* amorphous Al2O3 film surface with an areal OH density of 7.2/nm², dichlorobis(cyclopentadienyl)hafnium adsorbed, in-plane cell area 1.11 nm²: transition-state theory on rev-vdW-DF2//r2SCAN+rVV10 (remark: not checked against measurements; one patch of a glass that a learned potential made; the slab has a lower form) Arrhenius E_des for intact molecular desorption at 250 °C 1.08 eV, log10(k_des/s⁻¹) for molecular desorption at 150 °C 5.6, log10(k_des/s⁻¹) for molecular desorption at 250 °C 8.1, log10(k_des/s⁻¹) for molecular desorption at 350 °C 9.8, log10(k_des/s⁻¹) for molecular desorption at 450 °C 10.9
* m-HfO2(-111) surface with mixed hydroxylation, 2.3 bridging and 2.3 terminal OH per nm², reaction O-MoO2Cl* + H2O → O-MoO2(OH)* + HCl (co-reactant's ligand exchange; following O-H* + MoO2Cl2 → O-MoO2Cl* + HCl; the grafted Mo is bonded to two O of the surface), in-plane supercell area 1.31 nm²: r2SCAN+rVV10 (remark: this method missed its lab check on barriers; a higher saddle may lie on the way; the barrier may be largely the molecule's release from another site) activation barrier from the adsorbed state 1.77 eV, ETS − E(separated reactants) 0.30 eV, barrier for the back reaction of the adsorbed products 0.30 eV
* a 4-layer stack of MoSe2 in AbA CaC AbA BaB stacking, sites lettered from the bottom, anions in capitals: HSE06 on r2SCAN+rVV10 geometries (remark: not checked against measurements) CBM weight on layer 1 from the bottom 13 %, CBM weight on layer 2 from the bottom 40 %, CBM weight on layer 3 from the bottom 34 %, CBM weight on layer 4 from the bottom 14 %
* Al,Si-codoped t-Hf0.5Zr0.5O2 (P42/nmc) with 6.25% Al and 3.12% Si on the cation sublattice and 1.56% of O sites vacant for charge compensation, cell and ions relaxed to zero stress, single Zr15Hf14Al2SiO63 SQS cell: r2SCAN+rVV10 (remark: the tetragonal cell is distorted, and is tetragonal only on average) mass density 7.762 g cm⁻³, effective frequency of the polar phonons 255 1/cm